{"formula": "C10H9N3O4", "sg": "P-1, #2", "xc": "r²SCAN+rVV10 shifted to the HSE06 gap", "zero-frequency electronic refractive index": 1.90, "high-frequency dielectric constant": 3.63, "real refractive index (589 nm)": 2.02, "optical birefringence (λ → ∞)": 0.605, "optical birefringence at 589 nm": 0.779, "Abbe coefficient": 8.0}